When Cs2SnF4 in Cmcm is calculated with r2SCAN meta-GGA, the nearest-neighbour bond length d(Sn–F) is 2.05 Å and the nearest-neighbour bond length d(Cs–F) is 3.01 Å.
When Rb2SeCl6 in Fm-3m is calculated with r²SCAN+rVV10 shifted to the HSE06 gap, the long-wavelength refractive index is 2.09, the clamped-ion dielectric permittivity ε(∞) is 4.35, the refractive index at 589 nm is 2.22, the Abbe number V_d is 10, the optical absorption edge at 1 μm⁻¹ (direct transitions only) is 3.40 eV and the calculated absorption onset relative to the band gap is 0.28 eV.